Calculated properties

compound & symmetry & case & theory & remark & surface energy [J/m²] \\
\hline
AgCuZnGeTe4 & I-4 & (103) surface & r2SCAN+rVV10 & - & 0.48 \\
Hf5Ge3 & P6_3/mcm & (11-22) surface & DFT (r2SCAN) & - & 1.87 \\
Li4Fe3Cr3Sb2O16 & Cm & (20-1) surface & r2SCAN+U & may be polar & 1.38 \\
Hf15SiO32 & P-4m2 & (112) surface & r2SCAN+rVV10 & - & 1.96 \\
TiV5 & P-1 & (101) surface & DFT-PBEsol & - & 2.75 \\
Mn3Al2B2 & Cmmm & (010) surface & DFT (r2SCAN) & - & 1.80 \\
Li4P2O8·4H2O & P2_1/c & (100) surface & r2SCAN+rVV10 & - & 0.37 \\
LiPbCl3 & Cmcm & (132) surface & r2SCAN+rVV10 & - & 0.32 \\
Bi3O5 & C2/m & (11-1) surface & r2SCAN+rVV10 & - & 0.51 \\
TaVMo & Imma & (001) surface & DFT (r2SCAN) & - & 3.11 \\
hexagonal YGaO3 & P63cm & (10-10) surface & DFT (r2SCAN) & - & 1.10 \\
Fe4Ni & I4/m & (110) surface & DFT (r2SCAN) & - & 2.56 \\
Nd3Pt8Ga3 & C2/m & (112) surface & DFT (r2SCAN) & - & 1.16 \\
Eu2ZnGe3 & P6_3/mmc & (10-13) surface & DFT (r2SCAN) & - & 0.90 \\
HfMoSi & Pnma & (110) surface & DFT (r2SCAN) & - & 2.63 \\
Pt12Si5 & P4/n & (101) surface & DFT (r2SCAN) & - & 1.63 \\
K4MnF6 & R-3c & (10-10) surface & r2SCAN+U & - & 0.44 \\
high-temperature Ru2Ge3 & - & (113) surface & DFT (r2SCAN) & may be polar & 1.80 \\
Cr2Rh3 & I4/mmm & (105) surface & DFT (r2SCAN) & - & 2.10 \\
Fe3Al2Si4 & Cmcm & (130) surface, spin polarization neglected & DFT (r2SCAN) & - & 2.19 \\
PtAs2 & C2/c & (20-1) surface & DFT (r2SCAN) & - & 1.16 \\
Hg2CdS3 & Cmc2_1 & (010) surface & r2SCAN+rVV10 & perhaps lowered by a distortion & 0.38 \\
Sr4PbO6 & R-3c & (10-11) surface & DFT (r2SCAN) & - & 0.95 \\
Mg2V2O7 & C2/m & (132) surface & DFT (r2SCAN) & - & 0.80 \\
ErCoIn5 & P4/mmm & (112) surface, spin polarization neglected & DFT (r2SCAN) & - & 0.88 \\
HgAl2Sb2O7 & R32 & (11-20) surface & DFT (r2SCAN) & - & 0.42 \\
PbSb2O6-type CaSb2O6 & P-31m & (0001) surface & DFT (r2SCAN) & may be polar & 2.23 \\
A15 Mo3Ir & - & (210) surface & DFT (r2SCAN) & - & 2.98 \\
PbSc3N2 & P6_3/mmc & (10-10) surface & r2SCAN+rVV10 & - & 1.52 \\
CsMgBr3 & P6_3/mmc & (10-10) surface & r2SCAN+rVV10 & - & 0.19 \\
Ni(N2H5)2(SO4)2 & P-1 & (-111) surface & r2SCAN+rVV10 & - & 0.49 \\
Ca2NBr & R-3m & (10-14) surface & r2SCAN+rVV10 & - & 0.63 \\